Formula  Space group  System  Theory  Remark  Result
Mg₅Zn₄Al₄  P-1, No. 2  neutral Al_Zn center, 26 atoms per supercell, pure elements as reference  optB88-vdW  doubtful: it includes the strain energy of another functional's geometry  defect formation energy 0.35 eV
LiBeN  P21/c  (001) surface, 7.1 Å film  r2SCAN+D3(BJ)-ATM  -  surface energy 2.87 J/m²